Simulation summary

Formula & Symmetry & System & Functional & Remark & Result \\
\hline
dissociative electron ionization of gaseous (LiF)2 to LiF⁺, neutral LiF and 2 electrons & - & - & B2GP-PLYP-D3(BJ)//ωB97X-D3(BJ) & not checked against measurements & thermochemical threshold at 0 K 13.62 eV \\
step in which adsorbed NH$_3$ and adsorbed Cl react to give adsorbed NH$_2$ and adsorbed HCl on Mo(110) & - & - & harmonic transition-state theory on RPBE//rev-vdW-DF2 & probably too high; only an estimate, as no saddle converged & log10 of the forward rate constant in site⁻¹ s⁻¹ at 200 °C and unit coverages -4.8; log10 of the forward rate constant in site⁻¹ s⁻¹ at 300 °C and unit coverages -1.6; log10 of the forward rate constant in site⁻¹ s⁻¹ at 400 °C and unit coverages 0.7; common logarithm of the rate constant of the back reaction in s⁻¹ per site, at 300 °C and unit coverages 10.7 \\
the gas-phase dissociative electron attachment e⁻ + RhCp(C2H4)(CO) → RhCp(CO)⁻ + C2H4 & - & - & ωB97M-V//ωB97X-D3(BJ) & not checked against measurements & thermochemical threshold at 0 K 0.44 eV \\
Ru & P6$_3$/mmc & isolated [0001] wire in vacuum, 0.8 nm in diameter,, 16 atoms per unit cell & r2SCAN & magnetic here, unlike the bulk, perhaps spuriously & density of states at the Fermi level 0.606 states/(eV atom) \\
Cl-terminated Si(100)-(2×1) (one Cl per dimer atom) & - & etch step (*Si)2(*SiCl)SiCl → the surface without it + SiCl2(g) (SiCl2 leaving, with its neighbour's Cl; biaxially strained by -2%), supercell cross-section 1.14 nm² & HSE06-D3(BJ)//r2SCAN+rVV10 & for the first to leave a perfect terrace; its k-points omit Γ, so the gap may be too wide & calculated E$_g$ (thin slab with surface states, after the step, any gaseous product desorbed) 1.32 eV; slab HOMO energy vs. vacuum after reaction, with any gas-phase product removed -6.28 eV; lowest unoccupied orbital energy ε$_{LUMO}$ of the slab relative to E$_{vac}$ (post-step, any volatile product removed) -4.96 eV \\
step in which adsorbed RhCl(CO)$_2$ and adsorbed Zn react to give adsorbed Rh(CO)$_2$ and adsorbed ZnCl on Rh(111) & - & - & harmonic transition-state theory on RPBE//rev-vdW-DF2 & close to its periodic image, so may depend on the cell's size; a lower path, on which other bonds change too, may exist & log10 of the forward rate constant in site⁻¹ s⁻¹ at 200 °C and unit coverages 11.2; log10 of the forward rate constant in site⁻¹ s⁻¹ at 300 °C and unit coverages 11.6; log10 of the forward rate constant in site⁻¹ s⁻¹ at 400 °C and unit coverages 11.9; common logarithm of the rate constant of the back reaction in s⁻¹ per site, at 300 °C and unit coverages 8.0 \\
the gas-phase dissociative ionization e⁻ + TiCp2 → TiCp + Cp⁺ + 2 e⁻ & - & - & B2GP-PLYP-D3(BJ)//ωB97X-D3(BJ) & not checked against measurements; a ground state's spin is unsure & thermochemical threshold at 0 K 13.08 eV \\
monoclinic HfO$_2$ & - & Ag at an interstitial site ($\mathrm{Ag_{i}}$), q = +1 & r2SCAN & - & Bader partial charge q on one oxygen atom lying 4.4 Å from the defect center -1.34 e \\
the gas-phase dissociative electron attachment e⁻ + V(NH2)3 → V(NH2)2⁻ + NH2 & - & - & ωB97M-V//ωB97X-D3(BJ) & not checked against measurements; a ground state's spin is unsure & thermochemical threshold at 0 K 3.17 eV \\
Ti-doped layered hexagonal Al$_{0.67}$Sc$_{0.33}$N with charge-compensating cation vacancies (Ti on 18.8%, vacancies on 6.25% of cation sites), layers held flat & - & fully relaxed, single Al$_{20}$Sc$_{16}$Ti$_9$N$_{48}$ SQS & r2SCAN+rVV10 & - & cell volume per cation 22.49 Å³; c/a 1.243 \\
the gas-phase ion-pair formation e⁻ + GaMe2Br → GaMeBr⁺ + CH3⁻ + e⁻ & - & - & r2SCAN-D4//ωB97X-D3(BJ) & not checked against measurements & thermochemical threshold at 0 K 10.01 eV \\
homogeneous gas reaction in which NbF$_5$ and SiH(CH$_3$)$_3$ swap ligands to yield NbHF$_4$ and SiF(CH$_3$)$_3$ & - & - & PBE0-D3(BJ)//ωB97X-D3(BJ) & not checked against measurements & enthalpy of reaction at 298 K 9.5 kJ/mol \\
Ir(111) with a quarter monolayer of O adsorbed at fcc hollows in a (2×2) pattern & - & O atom (bonded to C, and to Ir of the surface) of intact adsorbed hexafluoroacetylacetone (enol), at a coverage of 0.98/nm² & r2SCAN+rVV10 & a bond of the surface opens & d_O-C 1.24 Å; r(O_ads–Ir_surf) 2.14 Å; height relative to the topmost heavy atom of the surface before adsorption 0.9 Å \\
amorphous oxide with a metal composition of In:Ga:Zn = 4:2:3 & - & O atom (bonded to 2 In and 1 Zn at 1.80 to 2.14 Å), pristine, quenched model 1 & r2SCAN & such values missed their lab check; a learned potential made the glass & electric quadrupole coupling constant C_Q of the O-17 nucleus 5.70 MHz; asymmetry η$_Q$ of the quadrupole coupling tensor 0.49 \\
gaseous SeO2⁻ & - & doublet, anion of: selenium dioxide & ωB97X-D3(BJ) & - & E$_{ZPE}$ 0.132 eV \\
a-SiO$_2$ (4.1 OH/nm²) & - & Al atom (bonded to C and 2 Cl, and to O of the surface) of intact adsorbed AlMeCl2, at a coverage of 0.69/nm² & r2SCAN on r2SCAN+rVV10 geometries & one small patch, and a learned potential made the glass; the surface is metastable, as it has a lower form & atoms-in-molecules (AIM) charge on Al in the ground state 2.37 e; final-state partial charge on Al from Bader analysis, including the charge of the core hole 2.55 e; increase in the adsorbate's Bader electron population with the core hole (an overestimate of the charge transfer) 0.13 \\
gaseous IrCp(CO)(PH3) & - & - & PBE0-D3(BJ) & - & μ 3.05 D; highest occupied molecular orbital (HOMO) energy -5.40 eV; calculated frontier orbital energy gap 4.81 eV; zero-point vibrational energy (ZPVE) 318.9 kJ/mol; standard molar entropy at 298 K 419 J/(mol K); harmonic wavenumber of the strongest infrared band 2058 cm^-1 \\
reaction Al(CH3)2(Cp)* → Al(CH3)2* + (Cp)* on Al/Ni-terminated NiAl(110) & - & - & optB88-vdW//rev-vdW-DF2 & this method puts whole depositions too far uphill & reaction energy E$_{rxn}$, non-interacting separate adsorbates -0.19 eV \\
bare (111) face of copper & - & reaction toluidine → C7H8N* + H* (by N-H scission; toluidine = p-toluidine), 0.88 nm² periodic slab, gas held at 10 Pa & transition-state theory on r2SCAN+rVV10 & this method missed its lab check on sticking probabilities; assumes that the H is carried off & log10 of the net turnover frequency in s⁻¹ at 150 °C, neglecting competing reactions -0.6; log10 of the net turnover frequency in s⁻¹ at 250 °C, neglecting competing reactions 0.2; log10 of the net turnover frequency in s⁻¹ at 350 °C, neglecting competing reactions 0.0; log10 of the net turnover frequency in s⁻¹ at 450 °C, neglecting competing reactions -0.1 \\
gaseous GaH2 & - & name: gallium dihydride & ωB97X-D3(BJ) & - & Hirshfeld partial charge on gallium 0.25 e; Hirshfeld atomic charge of each H -0.13 e; Hirshfeld spin population on the Ga atom 0.80; Hirshfeld N$_α$ − N$_β$ for each H atom 0.10 \\
SiH3(NiPr2) adsorbed on bare InP(110) & - & coverage 0.68 per nm², intact & RPBE-D3//r2SCAN+rVV10 & the same calculation in r2SCAN+rVV10 missed its lab check & adsorption energy, negative when adsorption is favourable -0.64 eV \\
3C-SiC & F-43m & Li on Si's site & DD-RSH-CAM & - & spectral width of the emission at room temperature (h⁺ capture, initial q = -1) 0.41 eV \\
reaction Ti(CH3)(Cp)* → Ti(CH3)* + (Cp)* on N/Ti-terminated TiN(100) & - & - & harmonic transition-state theory on optB88-vdW//rev-vdW-DF2 & the same calculation in rev-vdW-DF2 missed its lab check on barriers; only an estimate, as no saddle converged & log10(k$_f$/s⁻¹) at 200 °C -12.0; log10(k$_f$/s⁻¹) at 300 °C -7.5; log10(k$_f$/s⁻¹) at 400 °C -4.4; common logarithm of the rate constant of the back reaction in s⁻¹ per site, at 300 °C and unit coverages 7.8 \\
pristine α-Al$_2$O$_3$(0001) & - & W atom (bonded to 4 N, and to 2 O of the surface) of intact adsorbed W(NtBu)2(NMe2)2, at a coverage of 0.73/nm² & r2SCAN ΔSCF on r2SCAN+rVV10 geometries & not checked against measurements; less sure for a transition metal in a compound & initial-state part of the W 4f7/2 shift (relative to W bonded to 4 N in gaseous W(NtBu)2(NMe2)2) 2.72 eV \\